Calculated properties

At the ωB97X-D3(BJ) level, gaseous MgCl(NEt2)⁻ (doublet, anion of: chloro(diethylamido)magnesium) shows a charge on the Mg atom from Hirshfeld population analysis (HPA) of 0.07 e, a charge on the Cl atom from Hirshfeld population analysis (HPA) of -0.50 e, a net Hirshfeld charge on the diethylamide ligand of -0.57 e, a Mg Hirshfeld spin population of 0.85, a Cl Hirshfeld spin population of 0.05 and a Hirshfeld spin population of the diethylamido group of 0.10.
At the ωB97X-D3(BJ) level, gaseous MgBr(NH2)⁻ (doublet, anion of: amidobromomagnesium) shows a charge on the Mg atom from Hirshfeld population analysis (HPA) of -0.01 e, a charge on the Br atom from Hirshfeld population analysis (HPA) of -0.52 e, a total Hirshfeld charge of the coordinated NH2 group of -0.46 e, a Mg Hirshfeld spin population of 0.88, a Br Hirshfeld spin population of 0.06 and a Hirshfeld-integrated spin density on the amide (NH2) ligand of 0.06.
According to ωB97X-D3(BJ), gaseous MgO⁺ (doublet, cation of: magnesium monoxide) has a charge on the Mg atom from Hirshfeld population analysis (HPA) of 1.29 e, a charge on the O atom from Hirshfeld population analysis (HPA) of -0.29 e, a Mg Hirshfeld spin population of 0.02 and an O Hirshfeld spin population of 0.98.
At the ωB97X-D3(BJ) level, gaseous Mg(EtCp)2 (name: bis(ethylcyclopentadienyl)magnesium) shows a charge on the Mg atom from Hirshfeld population analysis (HPA) of 0.48 e and a Hirshfeld charge on each ethylcyclopentadienyl ligand of -0.24 e.
According to ωB97X-D3(BJ), gaseous MgH(NEtMe)⁻ (doublet, anion of: (ethylmethylamido)hydridomagnesium) has a charge on the Mg atom from Hirshfeld population analysis (HPA) of -0.10 e, a Hirshfeld charge on the terminal H atom bonded to the central Mg of -0.32 e, a Hirshfeld partial charge on the ethylmethylamino group of -0.58 e, a Mg Hirshfeld spin population of 0.84, a Hirshfeld spin population on the terminal H atom bonded to the central Mg of 0.06 and an ethylmethylamido Hirshfeld spin population of 0.10.
According to ωB97X-D3(BJ), gaseous MgH(vinyl)⁺ (doublet, cation of: hydrido(vinyl)magnesium) has a charge on the Mg atom from Hirshfeld population analysis (HPA) of 0.79 e, a Hirshfeld charge on the terminal H atom bonded to the central Mg of -0.17 e, a Hirshfeld partial charge on the CH=CH2 group of 0.38 e, a Mg Hirshfeld spin population of 0.07, a Hirshfeld spin population on the terminal H atom bonded to the central Mg of 0.02 and a spin population on the CH=CH2 group (Hirshfeld) of 0.91.
At the ωB97X-D3(BJ) level, gaseous Mg(NMe2)2⁺ (doublet, cation of: bis(dimethylamido)magnesium) shows a charge on the Mg atom from Hirshfeld population analysis (HPA) of 0.83 e, a minimum Hirshfeld charge of any NMe2 ligand of -0.25 e, a highest Hirshfeld charge on an NMe2 ligand of 0.41 e, a Mg Hirshfeld spin population of 0.03, a lowest spin population (Hirshfeld) on an individual dimethylamide ligand of 0.00 and a highest Hirshfeld spin population of any NMe2 group of 0.97.
At the ωB97X-D3(BJ) level, gaseous MgCl(OSiMe3)⁻ (doublet, anion of: chloro(trimethylsiloxo)magnesium) shows a charge on the Mg atom from Hirshfeld population analysis (HPA) of 0.10 e, a charge on the Cl atom from Hirshfeld population analysis (HPA) of -0.48 e, a Hirshfeld charge on the trimethylsiloxo ligand of -0.62 e, a Mg Hirshfeld spin population of 0.89, a Cl Hirshfeld spin population of 0.05 and a Hirshfeld spin population on the trimethylsiloxo ligand of 0.05.
According to ωB97X-D3(BJ), gaseous Mg(OAc)2⁻ (doublet, anion of: bis(acetato)magnesium) (remark: the ion is at best metastable) has a charge on the Mg atom from Hirshfeld population analysis (HPA) of 0.05 e, a Hirshfeld charge on each acetato ligand of -0.53 e, a Mg Hirshfeld spin population of 0.84 and a Hirshfeld spin population on each acetato ligand of 0.08.